Computed values

rev-vdW-DF2 gives Al(CH₃CH(CH₂)CH₃)Br* dissociation to AlBr* + CH₃CH(CH₂)CH₃* on γ-TiAl(110) (Al-terminated) an aluminum-carbon distance in the activated complex (bond being broken) of 2.63 Å, a magnitude of the TS imaginary frequency with the slab atoms held fixed of 42 cm^-1, a net charge on the adsorbate at the saddle point (Bader partitioning) of -0.98 e and a ZPE difference between transition state and initial state of -0.02 eV.